Simulation summary

[optB86b-vdW] Br2 Pd1 Se6 (P-1): net moment = 0.00 μB per atom
[r2SCAN] As2 Ge5 Mn1 (P3m1): energy of formation = -0.03 eV per atom
[r2SCAN] GdB2 (Fd-3m): density = 8.26 g/cm³, cohesive energy = 4.93 eV/atom, states at Fermi level = 0.36 per eV per atom [observed: GdB2 (hexagonal, P6/mmm): density = 7.92 g/cm³]
[r2SCAN+rVV10] Ac1 Cs1 O2 (R-3m): density = 7.23 g/cm³, energy above competing phases = -64 meV/atom, cohesive energy = 5.38 eV/atom
[r2SCAN] Al1 B6 Cu1 Ti2 (Pmmm), non-spin-polarized: density = 4.68 g/cm³, cohesive energy = 5.99 eV/atom, states at Fermi level = 0.228 per eV per atom
[r2SCAN] Li2 O3 Os1 (C2/m): calculated band gap = 1.02 eV
[PBE] K2LiAlSb2 (P-4m2): volume = 29.9 Å³ per atom
[r2SCAN+U] Ag1 F6 Mn1 Rb1 (F-43m): energy of formation = -2.45 eV per atom
[HSE06] Au1 Br1 O1 (P3m1): calculated band gap = 2.01 eV
[r2SCANh] Li2 O4 Re1 (Cmce): band gap by r2SCANh = 1.47 eV, excess of the least direct gap over the band gap by r2SCANh = 0.14 eV
[r2SCAN] Ag2 Ba1 Ge2 (I4/mmm): shear modulus = 35 GPa, Young's modulus = 89 GPa
[r2SCAN] Gd2 Li1 Mo1 O6 (P-1): energy of formation = -3.00 eV per atom
[PBE] Ba1 Ca1 Si1 (Pnma): energy of formation = -0.43 eV per atom
[r2SCAN] Ba2FeWO6 double perovskite (Fm-3m): density = 7.64 g/cm³, energy above competing phases = -2 meV/atom, cohesive energy = 6.04 eV/atom, states at Fermi level = 0.22 per eV per atom
[HSE06] Al1 La3 Mg1 S7 (P63): energy of formation = -2.08 eV per atom
[r2SCAN] KBaLaWO6 (F-43m): calculated band gap = 3.00 eV